compound  space group  system  theory  remark  result
trigonal Pb2AgCuLu2  P3m1, no. 156  (01-12) surface  r2SCAN meta-GGA  on the Pb side of (01−12), nearest to Cu and Lu  dissociative chemisorption energy of CH4 with fragments on neighbouring sites at the r²SCAN level -0.53 eV
orthorhombic Cu4Zr3Si4  Immm, no. 71  (121) surface  r2SCAN meta-GGA  on (121), nearest to Cu and Si  dissociative chemisorption energy of CH4 with fragments on neighbouring sites at the r²SCAN level -0.11 eV
NiRhGe  P-62m  (11-21) surface  r2SCAN meta-GGA  on the NiGe side of (11−21), nearest to Ni  dissociative chemisorption energy of CH4 with fragments on neighbouring sites at the r²SCAN level -0.25 eV
orthorhombic PtYGe2  Immm, no. 71  (105) surface  r2SCAN meta-GGA  on (105), nearest to Pt and Y  dissociative chemisorption energy of CH4 with fragments on neighbouring sites at the r²SCAN level 1.31 eV
orthorhombic Ni2TbAs2  Pnma, no. 62  (001) surface  r2SCAN meta-GGA  on (001), nearest to Ni and Tb  dissociative chemisorption energy of CH4 with fragments on neighbouring sites at the r²SCAN level 0.54 eV
orthorhombic Ga2IrNi2  Immm, no. 71  (521) surface  r2SCAN meta-GGA  on (521), next to Ni  dissociative chemisorption energy of CH4 with fragments on neighbouring sites at the r²SCAN level -0.05 eV
Gd2Ni2AlC  Immm  (001) surface  r2SCAN meta-GGA  -  dissociative chemisorption energy of CH4 with fragments on neighbouring sites at the r²SCAN level -0.62 eV; ΔE_ads of undissociated CH4 at the r²SCAN level -0.16 eV
LuCuGe  Pnma  (101) surface  r2SCAN meta-GGA  on (101), nearest to Cu  dissociative chemisorption energy of CH4 with fragments on neighbouring sites at the r²SCAN level -0.27 eV
hexagonal Zn3IrNi2Dy3  P-62m, no. 189  (11-21) surface  r2SCAN meta-GGA  on the IrZn side of (11−21), nearest to Ir  dissociative chemisorption energy of CH4 with fragments on neighbouring sites at the r²SCAN level 0.00 eV